6-layer MoS2 stacked AbA BcB AbA BcB CaC BcB from bottom to top, registry given bottom first, anions in caps / r²SCAN+rVV10 (remark: not checked against measurements) / difference in mean electrostatic potential at the atomic sites (layer 5 minus layer 4, counted from the bottom) -55.3 mV / sheet density of electrons donated by layer 4 to layer 5 above 1.77 ×10¹² cm⁻² / difference in mean electrostatic potential at the atomic sites (layer 6 minus layer 5, counted from the bottom) 45.4 mV / sheet density of electrons donated by layer 5 to layer 6 above -1.68 ×10¹² cm⁻²